Calculations on F18Mn4Rb7 (R3m, No. 160) with r2SCAN+U yield an E_form of -2.95 eV per atom. Calculations on NiO6PbTe (R3, No. 146) with r2SCAN+U yield an E_form of -1.09 eV per atom. Calculations on BiCsLu2O6 (C2/m, No. 12) with r2SCAN yield an E_form of -2.46 eV per atom. With PBE, we obtain for Ta3Co2B3 (Cmcm) an E_form of -0.65 eV per atom.